First-principles data

When BaNi₂Ge (P6₃/mmc, hexagonal) is calculated with GGA-PBEsol, the elastic constant C33 is 110.0 GPa, the elastic constant C44 is 12.16 GPa, the Poisson's ratio (Hill average) is 0.327, the longitudinal speed of sound in a polycrystal is 4.116 km/s, the transverse speed of sound in a polycrystal is 2.085 km/s and the elastic Debye temperature is 256.6 K.
We ran GGA-PBEsol on Sc₄IrNi₂ (R-3m, rhombohedral) and found that its elastic constant C33 is 146.5 GPa, its elastic constant C44 is 62.96 GPa, its Poisson's ratio (Hill average) is 0.291, its longitudinal speed of sound in a polycrystal is 5.039 km/s, its transverse speed of sound in a polycrystal is 2.735 km/s and its elastic Debye temperature is 350.6 K.
We ran SOGGA on Sr2SbBr (I41/amd) and found that its elastic constant C33 is 45.29 GPa, its elastic constant C44 is 11.74 GPa, its Poisson's ratio (Hill average) is 0.240, its longitudinal speed of sound in a polycrystal is 3.390 km/s, its transverse speed of sound in a polycrystal is 1.983 km/s and its elastic Debye temperature is 201.0 K.
We ran GGA-PBEsol on Mg₂Rh₂Si (P4/mbm, tetragonal) and found that its elastic constant C33 is 173.8 GPa, its elastic constant C44 is 46.08 GPa, its Poisson's ratio (Hill average) is 0.318, its longitudinal speed of sound in a polycrystal is 5.805 km/s, its transverse speed of sound in a polycrystal is 2.998 km/s and its elastic Debye temperature is 398.2 K.
When In₂GaNSb₂ (P3m1, trigonal) is calculated with GGA-PBEsol, the elastic constant C33 is 112.0 GPa, the elastic constant C44 is 20.05 GPa, the Poisson's ratio (Hill average) is 0.331, the Vickers hardness (empirical estimate) is 3.208 GPa, the longitudinal speed of sound in a polycrystal is 3.739 km/s and the transverse speed of sound in a polycrystal is 1.879 km/s.
We ran HSE on Zr₅Zn (P4/mmm, tetragonal) and found that its elastic constant C33 is 116.3 GPa, its elastic constant C44 is 66.58 GPa and its Poisson's ratio (Hill average) is 0.303.
We ran GGA-PBEsol on CaPd₂Au₄ (I4/mmm, tetragonal) and found that its elastic constant C33 is 225.1 GPa, its elastic constant C44 is 32.89 GPa, its Poisson's ratio (Hill average) is 0.365, its longitudinal speed of sound in a polycrystal is 3.729 km/s, its transverse speed of sound in a polycrystal is 1.720 km/s and its elastic Debye temperature is 220.1 K.
We ran GGA-PBEsol on Pt₅Pd₃ (P4/mmm, tetragonal) and found that its elastic constant C33 is 318.1 GPa, its elastic constant C44 is 82.33 GPa, its Poisson's ratio (Hill average) is 0.378, its longitudinal speed of sound in a polycrystal is 4.388 km/s, its transverse speed of sound in a polycrystal is 1.944 km/s and its elastic Debye temperature is 266.0 K.
We ran GGA-PBEsol on Zr4PtCu (I422) and found that its elastic constant C33 is 191.8 GPa, its elastic constant C44 is 35.08 GPa, its Poisson's ratio (Hill average) is 0.394, its longitudinal speed of sound in a polycrystal is 4.423 km/s, its transverse speed of sound in a polycrystal is 1.849 km/s and its elastic Debye temperature is 233.2 K.
When PbBrI (P-62m) is calculated with AM05, the elastic constant C33 is 43.41 GPa, the elastic constant C44 is 20.37 GPa and the Poisson's ratio (Hill average) is 0.409.
When Ca₂ScPd₄Ge₃ (P-4m2, tetragonal) is calculated with HSEsol, the elastic constant C33 is 149.8 GPa, the elastic constant C44 is 31.69 GPa and the Poisson's ratio (Hill average) is 0.368.
When HfNbAg (P4/nmm) is calculated with GAM, the elastic constant C33 is 146.2 GPa, the elastic constant C44 is 80.05 GPa, the Poisson's ratio (Hill average) is 0.295, the longitudinal speed of sound in a polycrystal is 4.246 km/s, the transverse speed of sound in a polycrystal is 2.288 km/s and the elastic Debye temperature is 282.3 K.